interstitial hydrogen close to the interface of amorphous Al2O3 with the (001) face of In2O3 in the bixbyite structure (0.9 Å into the bixbyite In2O3 from interface 1, bonded to 1 O at charge +1, bonded to 1 Al + 1 In at charge -1) was studied in TASK (remark: one site in one model; a metastable level in HSE06; the same calculation in HSE06 missed its lab check), where its 0/-1 ionization level above the VBM of bixbyite In2O3 equals 1.35 eV.